Simulation summary

Task: estimate the PET-OMat-S (machine-learned potential) result for As4 Zr3 (I-43d, No. 220).
Answer: Hill-averaged shear modulus G_H 46.78 GPa, Young's modulus E in the Hill approximation 123.1 GPa, elastic stiffness coefficient c11 178.4 GPa, elastic stiffness coefficient c12 77.51 GPa, elastic stiffness coefficient c44 44.47 GPa and VRH Poisson's ratio 0.316

Task: estimate the HSE06 hybrid DFT result for Al2 N5 Sc2 Y1 (R3m, No. 160).
Answer: calculated band-gap energy 1.2 eV

Q: What does PET-OMat-S (machine-learned potential) give for Ca2 O3 S3 Zr2 (Fmm2, No. 42)?
A: The lowest optical phonon frequency at Γ (imaginary shown as negative) is -98.42 cm⁻¹.

Q: What does SevenNet-l3i5 (machine-learned potential) give for YGa2Sb (P4/mmm)?
A: The lowest optical phonon frequency at Γ (imaginary shown as negative) is 46.20 cm⁻¹.

Task: estimate the PET-OMat-S (machine-learned potential) result for Ce3 Ge2 Pt4 Si2 (Immm, No. 71).
Answer: cell volume per atom 20 Å³/atom

Q: What does rev-vdW-DF2 give for Bi4 Te3 (R-3m, No. 166)?
A: The calculated band-gap energy is 0.0 eV.

Q: What does DFT (PBEsol) give for Pd1 Pt1 Ta6 (Pm-3, No. 200) (ε_[111] = +1.6%, uniaxial)?
A: The density of states N(E) averaged over approximately E_F ± 0.2 eV is 1.042 states/eV per atom, the energy relative to the unstrained structure is 2.633 meV atom⁻¹ and the σ_uniaxial (tensile > 0) is 3.141 GPa.

Task: estimate the HSE06 hybrid DFT result for β-CuGaO2 (-2.4% (010) biaxial strain).
Answer: maximum first-shell Cu–neighbour separation r_max 2.278 Å and strain perpendicular to the (010) plane 2.769 %

Q: What does HSE06 hybrid DFT give for PtN2 (Pa-3) (+1.5% uniaxial strain along [001])?
A: The calculated band-gap energy is 2.5 eV.

Task: estimate the SOGGA result for Ag2 Br4 Cs1 Tl1 (I222, No. 23).
Answer: lowest optical phonon frequency at Γ (imaginary shown as negative) 19.91 cm⁻¹

Task: estimate the r2SCAN meta-GGA result for Ge1 Ni6 Ru2 Si3 (Pm, No. 6) (-1% (100) biaxial strain).
Answer: density of states N(E) averaged over approximately E_F ± 0.4 eV 0.566 states/eV per atom, energy relative to the unstrained structure 2.276 meV atom⁻¹ and ⟨σ_∥⟩ (tension positive) -3.092 GPa

Task: estimate the AM05 result for Ag1 Au1 Hg4 Zr2 (Amm2, No. 38).
Answer: density of states N(E) averaged over approximately E_F ± 0.2 eV 0.567 states/eV per atom

Task: estimate the r2SCAN meta-GGA result for La3 Lu1 Ni4 Sn2 (Amm2, No. 38).
Answer: ΔH_f -0.5 eV per atom

Task: estimate the HSE06 hybrid DFT result for Ba2 Cu1 Pt1 (R3m, No. 160) (-2.25% (0001) biaxial strain, out-of-plane dimension fixed).
Answer: calculated band-gap energy 0.0 eV

Task: estimate the DFT (PBEsol) result for Ge1 Ir4 Si3 Zr4 (Pm, No. 6) (ε_[100] = -1.5%, uniaxial).
Answer: density of states N(E) averaged over approximately E_F ± 0.4 eV 0.538 states/eV per atom, energy relative to the unstrained structure 2.940 meV atom⁻¹ and σ_uniaxial (tensile > 0) -3.918 GPa

Q: What does GLLB-SC give for Al2 C6 Cl10 N2 S4 (P-1, No. 2) (under an applied pressure of 0.5 GPa)?
A: The calculated band-gap energy is 1.4 eV.